First-principles data

Compound & Case & Theory & Remark & Result \\
\hline
α-cristobalite SiO2(101) with 4.9 single silanols per nm² & C atom (in C4H10O2Sb; bonded to 3 H and C; one of 2 alike) of the adsorbed product of the step O-H* + Sb(OEt)3 → O-Sb(OEt)2* + EtOH, coverage 0.61 per nm² & r2SCAN ΔSCF on r2SCAN+rVV10 geometries & its lab check passed, but had no case like this; the product may have lower forms; less sure, as electrons probably drifted into a level that the hole pulls down & C 1s core-level binding energy (CLBE, from the surface's pre-adsorption vacuum level, aligned to one measured peak) 290.02 eV \\
fluorinated monoclinic HfO$_2$(001) surface with 7.6 bridging F atoms per nm² & B atom (bonded to 4 H and B; 1.8 Å above the adsorbate-free surface's top heavy atom) of intact adsorbed B2H6, coverage 0.95 × 10¹⁴ cm⁻² & HSE06 ΔSCF on r2SCAN+rVV10 geometries & its lab check passed, but had no case like this; one of several forms of this termination; the surface is metastable, as it has a lower form; at best metastable, as a reacted form is lower & B 1s core-level binding energy (CLBE, from the surface's pre-adsorption vacuum level, aligned to one measured peak) 196.35 eV \\